DFT results

compound; space group; method; shortest distance from Hf to another atom [Å]
Hf3N4; No. 12; r2SCAN meta-GGA; 2.099